{"compound": "NiAl bicrystal (CsCl structure type) with Al atoms replaced by Ti at its Σ9 (221)[1-10] symmetric tilt boundary", "system": "solute coverage of 1.35 nm⁻²", "method": "GGA-PBEsol", "remark": "not checked against measurements; a lower structure may exist", "ΔE_seg, most stable site, referenced to the like site in bulk NiAl (negative for binding) [eV]": -0.46}